Calculated properties

B4RuSc [Cmmm, orthorhombic]; DFT-r2SCAN; incompressibility 244 GPa
DyGa3 [R-3m, rhombohedral]; DFT-r2SCAN; r2SCAN resistivity of a square wire of width 8 nm at room temperature, including any spin-orbit correction 44.5 uOhm cm; electron transport relaxation time τtr at room temperature (Drude model, r2SCAN, incl. any SOC correction) 11.0 fs; electrical resistivity due to phonon scattering at 77 K in the Ziman approximation, using r2SCAN with any correction for spin-orbit interaction 5.77 uOhm cm; ωp (r2SCAN + SOC correction, if any) 3.75 eV; r2SCAN phonon-limited temperature coefficient of resistivity α at room temperature with any correction for spin-orbit coupling 0.352 % per K; ratio of the largest to the smallest principal resistivity 1.68
AsSbTe3 [C2/m, monoclinic], temperature: 900, carriers: electrons, doping: 19; DFT-r2SCAN; calculated E_gap with SO coupling 0.17 eV
AlCr3Mn2Se8 [R-3m, rhombohedral]; DFT-HSE06; calculated Eg 1.14 eV